Calculated properties

substitutional As on Si site 10 (4 Ti and 4 Si neighbors) in the film of the amorphous Ti0.50Si0.50/Si contact (sample 6)
functional: r²SCAN (VASP, relaxed)
segregation energy from the bulk: -0.46 eV
shift of the electron barrier: 0.01 eV
volume added by the dopant: 1.98 Å³

-3%-strained Os(1 ML)/Au(111) surface with adsorbed oxygen
functional: r²SCAN (our DFT code, four layers)
O adsorption energy at 1/4 ML: -3.68 eV